crystal, case, theory, remark, result
"fluorinated monoclinic HfO2(-111), with 18.3 F per nm²", "ligand transfer F* + AlCl(CH3)2 → CH3* + AlFCl(CH3), which hands CH3 to a top Hf atom (originally bonded to 5 F and 3 O; already with 1 CH3 in place of as many F), 1.31 nm² cell", ωB97M-V//r2SCAN+rVV10, "r2SCAN+rVV10 missed its lab check on barriers; a higher saddle may lie on the way; a lower path may exist; a surface atom is also pulled from its site; the barrier may be largely the molecule's release from another site; the starting surface has a lower form; the surface is metastable, as it has a lower form", transition-state energy (relative to the separated reactants) -0.01 eV
amorphous 2:1:3 indium-gallium-zinc oxide, nearest metal to an H on metal at an O vacancy holding two H (charge 0), r2SCAN meta-GGA, such values missed their lab check; a learned potential made the glass, size of the quadrupole coupling C_Q of ⁶⁷Zn (mean over 6 sites where that is Zn) 28.0 MHz; size of the quadrupole coupling C_Q of ⁶⁷Zn (lowest of 6 sites where that is Zn) 10.3 MHz; size of the quadrupole coupling C_Q of ⁶⁷Zn (highest of 6 sites where that is Zn) 57.8 MHz; scatter (1σ) of the size of the quadrupole coupling C_Q of ⁶⁷Zn (over 6 sites where that is Zn) 15.9 MHz